{"formula": "hexagonal Ti4GePN2", "sg": "#187", "xc": "HSE06", "formation energy from the elements [eV per atom]": -1.4}
{"formula": "rhombohedral Tl2Ga2SSe3", "sg": "#160", "xc": "LDA", "formation energy from the elements [eV per atom]": -0.3}
{"formula": "AgAlSe2O8", "sg": "C2/m", "xc": "GAM", "formation energy from the elements [eV per atom]": -0.9}
{"formula": "rhombohedral ordered In0.625Al0.375As", "sg": "#160", "xc": "PET-MAD-S 1.6 (machine-learned potential)", "formation energy from the elements [eV per atom]": -0.4}
{"formula": "rhombohedral CdB2TiO6", "sg": "#148", "xc": "GAM", "remark": "doubtful: it includes the strain energy of another functional's geometry", "formation energy from the elements [eV per atom]": -2.0}
{"formula": "NbReS3Se", "sg": "P3m1", "xc": "HSE06+D3(BJ)", "formation energy from the elements [eV per atom]": -0.8}
{"formula": "LaInO3", "sg": "R-3c", "xc": "SCAN+rVV10", "formation energy from the elements [eV per atom]": -2.9}
{"formula": "tetragonal YAgNiB2C", "sg": "#119", "xc": "PBEsol", "formation energy from the elements [eV per atom]": -0.3}
{"formula": "tetragonal RuRh2Pt", "sg": "#119", "xc": "TPSS", "remark": "doubtful: it includes the strain energy of another functional's geometry", "formation energy from the elements [eV per atom]": 0.0}
{"formula": "orthorhombic In3AsS2", "sg": "#71", "xc": "LDA", "remark": "doubtful: it includes the strain energy of another functional's geometry", "formation energy from the elements [eV per atom]": -0.4}
{"formula": "trigonal Cd3Mn3Se4Te2", "sg": "#156", "xc": "r²SCAN+rVV10", "remark": "not the ground state", "formation energy from the elements [eV per atom]": -0.7}
{"formula": "tetragonal Sr2HfSe4", "sg": "#139", "xc": "MACE-MPA-0 (machine-learned potential)", "formation energy from the elements [eV per atom]": -1.6}
{"formula": "hexagonal TaNb2N3", "sg": "#186", "xc": "MS1", "remark": "doubtful: it includes the strain energy of another functional's geometry", "formation energy from the elements [eV per atom]": -0.7}
{"formula": "Na2In4ICl5", "sg": "C2/m", "xc": "r²SCAN", "formation energy from the elements [eV per atom]": -1.2}
{"formula": "ZrTi3Zn4", "sg": "P4mm", "xc": "TM", "remark": "doubtful: it includes the strain energy of another functional's geometry", "formation energy from the elements [eV per atom]": -0.2}
{"formula": "CdHg3Zn4Se8", "sg": "P3m1", "xc": "PET-OMat-S+D3(BJ) (machine-learned potential)", "formation energy from the elements [eV per atom]": -0.4}
{"formula": "tetragonal Au3ZnGa2", "sg": "#123", "xc": "MACE-MPA-0 (machine-learned potential)", "formation energy from the elements [eV per atom]": -0.1}
{"formula": "tetragonal LaNi2In2B", "sg": "#123", "xc": "PET-OMat-S (machine-learned potential)", "formation energy from the elements [eV per atom]": -0.3}
{"formula": "tetragonal SrPt3Ga4", "sg": "#123", "xc": "N12", "formation energy from the elements [eV per atom]": -0.7}
{"formula": "monoclinic SrMg3SnN4", "sg": "#8", "xc": "PET-OMat-S (machine-learned potential)", "formation energy from the elements [eV per atom]": -0.6}
{"formula": "monoclinic Cr5W", "sg": "#12", "xc": "r²SCAN", "remark": "doubtful: it includes the strain energy of another functional's geometry", "formation energy from the elements [eV per atom]": 0.3}
{"formula": "Ta2NbIr", "sg": "Fm-3m", "xc": "r²SCAN+SOC", "formation energy from the elements [eV per atom]": -0.5}
{"formula": "monoclinic InGa4AlNP5", "sg": "#8", "xc": "HSE06", "remark": "doubtful: it includes the strain energy of another functional's geometry", "formation energy from the elements [eV per atom]": -0.4}
{"formula": "tetragonal Zn3SnTe4", "sg": "#121", "xc": "HSE06", "formation energy from the elements [eV per atom]": -0.4}
{"formula": "trigonal In6As5N", "sg": "#157", "xc": "PBEsol+D3(BJ)", "remark": "doubtful: it includes the strain energy of another functional's geometry", "formation energy from the elements [eV per atom]": -0.1}
{"formula": "monoclinic NbV2N", "sg": "#12", "xc": "mBEEF", "remark": "doubtful: it includes the strain energy of another functional's geometry", "formation energy from the elements [eV per atom]": -0.8}
{"formula": "monoclinic Mg3Cu2ZnO6", "sg": "#6", "xc": "r²SCAN+rVV10", "formation energy from the elements [eV per atom]": -1.9}
{"formula": "trigonal MgPd3Co2", "sg": "#164", "xc": "PET-OMat-S (machine-learned potential)", "formation energy from the elements [eV per atom]": -0.1}
{"formula": "monoclinic Cu4Ni", "sg": "#12", "xc": "HSE06", "remark": "doubtful: it includes the strain energy of another functional's geometry", "formation energy from the elements [eV per atom]": 0.1}
{"formula": "tetragonal Ga2AlBN4", "sg": "#111", "xc": "PET-OMat-S (machine-learned potential)", "formation energy from the elements [eV per atom]": -0.7}
{"formula": "monoclinic Sr2Zn2In2Cd3Ga", "sg": "#5", "xc": "HSE06", "formation energy from the elements [eV per atom]": -0.3}
{"formula": "triclinic RbAlBr6", "sg": "#1", "xc": "HSE06", "formation energy from the elements [eV per atom]": -1.2}